Computed values

* MgZnSe$_{2}$ [P6$_{3}$mc, no. 186], biaxial ε$_{∥}$ = +3.6%, (0001) plane: PBE+D3 E(ε) − E(0) 18.55 meV atom⁻¹, average in-plane stress (tensile positive) 3.242 GPa